LaAu$_2$Bi in Fm$\bar{3}$m by r2SCAN+rVV10 => closest Au–Bi contact distance 3.16 Å, closest La–Au contact distance 3.16 Å
NiPd$_2$Pt$_7$Sb$_2$ in Cmmm by r²SCAN => closest Pd–Pt contact distance 2.71 Å, closest Pt–Sb contact distance 2.72 Å, closest Ni–Pt contact distance 2.73 Å, first-neighbor distance r(Pt–Pt) 2.73 Å
Bi$_6$O$_5$F$_8$ in P1 by r²SCAN => closest Bi–F contact distance 2.22 Å, closest Bi–O contact distance 2.22 Å
SrLaY2Fe in P4/mmm by r²SCAN => closest La–Fe contact distance 2.74 Å, closest Y–Fe contact distance 2.79 Å, closest Sr–Y contact distance 3.91 Å
TiVRu$_2$ in Fm$\bar{3}$m by r²SCAN => closest Ti–Ru contact distance 2.62 Å, closest V–Ru contact distance 2.62 Å
Cs$_3$Ag$_2$NpBr$_9$ in P$\bar{3}$m1 by r2SCAN+U => closest Ag–Br contact distance 2.72 Å, closest Np–Br contact distance 2.78 Å, closest Cs–Br contact distance 3.69 Å
ScHf$_2$Zr in R3m by r²SCAN => closest Hf–Zr contact distance 3.14 Å, closest Sc–Hf contact distance 3.20 Å
BaMgS$_2$ in Cmcm by r2SCAN+rVV10 => closest Mg–S contact distance 2.41 Å, closest Ba–S contact distance 3.19 Å